Computed values

| Formula | Symmetry | Case | Method | Result |
|---|---|---|---|---|
| Au5Cu3 | P4/mmm, no. 123 | - | MACE-MPA-0 (machine-learned potential) | shear modulus (Hill average) 28.02 GPa; Young's modulus (Hill average) 78.48 GPa; elastic constant C11 166.1 GPa; elastic constant C12 107.5 GPa; elastic constant C13 123.5 GPa; elastic constant C33 141.8 GPa |
| Co3Ir3TaW | Amm2, no. 38 | pressure: 20 GPa | DFT-PBEsol | density of states within about 0.2 eV of the Fermi level 0.637 states/eV per atom; largest spin moment on one atom 0.000 μB |
| Co4CuNiPt4 | Cm, no. 8 | pressure: 1.5 GPa | hybrid DFT (HSE06) | computed band gap 0.0 eV |
| Ag6GaZn | P4/mmm, no. 123 | - | LDA (VWN) | density of states within about 0.2 eV of the Fermi level 0.324 states/eV per atom |